Calculated properties

When RbPtF6 (R-3m) is calculated with r²SCAN (remark: doubtful: the cell's symmetry or starting geometry may have kept it from a lower structure), the volume is 16.2 Å³ per atom.

We ran PBEsol on rhombohedral LaNaTe2 (#166) and found that its volume is 33.5 Å³ per atom.

We ran PBEsol on rhombohedral SnMgPb2Te4 (#166) and found that its bulk modulus is 47 GPa.

We ran r²SCAN on tetragonal Sn2Ru (#140) ((100) biaxial strain, ε = +0.8%) and found that its lowest optical phonon at the zone centre (negative if imaginary) is 78.09 cm⁻¹.

We ran WC on cubic TaGaO4 (#216) and found that its shear modulus (Hill average) is 17.00 GPa, its Young's modulus (Hill average) is 48.02 GPa, its elastic constant C11 is 105.3 GPa, its elastic constant C12 is 84.02 GPa and its elastic constant C44 is 23.24 GPa.

When monoclinic AlZnSiN3 (#4) is calculated with HSEsol, the lowest optical phonon at the zone centre (negative if imaginary) is 160.5 cm⁻¹.

When tetragonal CuPdScGe2 (#119) ((001) biaxial strain, ε = -1.2%) is calculated with r²SCAN, the lowest optical phonon at the zone centre (negative if imaginary) is 99.59 cm⁻¹.

When SrLi2Te2 (I4/mmm) is calculated with revTPSS, the calculated band gap is 1.82 eV.

We ran HSE06 on rhombohedral Zn5CdMgS7 (#160) and found that its calculated band gap is 2.90 eV.

When hexagonal Au2Ta (#191) is calculated with PET-OMAD-S (machine-learned potential), the formation energy is -0.12 eV per atom.

We ran r2SCAN+D3(BJ) on orthorhombic ordered Cs0.5Rb0.5S (#44) and found that its hole mass (harmonic mean over directions) is 2.337 m_e.

When Rb2ClBr (P4/mmm) is calculated with SCAN+rVV10, the volume is 37.7 Å³ per atom.